{"compound": "ZnInGaO4", "space_group": "R3m", "system": "Sn on Zn's site, with the pure elements as reservoirs", "method": "HSE06 hybrid DFT", "remark": "not checked against measurements", "ΔH_f (E_F = E_VBM + E_g/2) [eV]": -1.21, "defect charge state q (E_F at midgap) [e]": 2, "defect formation energy of the +2 charge state for E_F at the valence band edge [eV]": -4.25}
{"compound": "NbF5 adsorbed on α-cristobalite SiO2(101) with 4.9 single silanols per nm²", "system": "coverage 0.61 per nm², intact", "method": "r2SCAN+rVV10", "net Bader charge of the adsorbate [e]": -0.08, "vacuum level shift upon adsorption [eV]": 0.23}